DFT results

| crystal | space group | theory | formation energy from the elements [eV/atom] |
|---|---|---|---|
| cubic CuAg | Pm3̄m | SCAN+rVV10 | 0.1 |